DFT results

Q: What does DFT (r2SCAN) give for YRhPdAu (Pmmm)?
A: The formation energy per atom is -0.76 eV/atom.

Task: estimate the DFT (r2SCAN) result for MnCaPH (P4/nmm).
Answer: formation energy per atom -0.91 eV/atom

Q: What does DFT (r2SCAN) give for Hf4VRu5 (P4/mmm)?
A: The formation energy per atom is -0.71 eV/atom.

Q: What does DFT (r2SCAN) give for Mn9Zr2Hf (P3m1)?
A: The formation energy per atom is -0.10 eV/atom.

Task: estimate the DFT (r2SCAN) result for Mo3Ag2OSe6 (P-62m).
Answer: formation energy per atom -0.29 eV/atom

Q: What does DFT (r2SCAN) give for Zr6MoPd (I4/mmm)?
A: The formation energy per atom is -0.14 eV/atom.

Task: estimate the DFT (r2SCAN) result for Sr2MnNi3Ge4 (P-4m2).
Answer: formation energy per atom -0.46 eV/atom

Q: What does DFT (r2SCAN) give for Cu15Si4-type Li15Ge4?
A: The formation energy per atom is -0.36 eV/atom.

Task: estimate the DFT (r2SCAN) result for Mn5Cr2N2 (C2/m).
Answer: formation energy per atom -0.31 eV/atom

Task: estimate the DFT (r2SCAN) result for In6Au4K (P-6m2).
Answer: formation energy per atom -0.34 eV/atom

Q: What does r2SCAN+rVV10 give for Pt2RhBa8 (C2/m)?
A: The formation energy per atom is -0.35 eV/atom.

Task: estimate the DFT (r2SCAN) result for Ca3Mn4Ge4 (I-43m).
Answer: formation energy per atom -0.46 eV/atom

Task: estimate the DFT (r2SCAN) result for AlZn5Ca6 (Cmmm).
Answer: formation energy per atom -0.23 eV/atom

Q: What does DFT (r2SCAN) give for NbCs2F7 (C2/c)?
A: The formation energy per atom is -3.36 eV/atom.

Q: What does DFT (r2SCAN) give for Ir2Rh3Cr (P21/m)?
A: The formation energy per atom is -0.11 eV/atom.

Task: estimate the DFT (r2SCAN) result for Ti3MnIr2 (P4/mmm).
Answer: formation energy per atom -0.73 eV/atom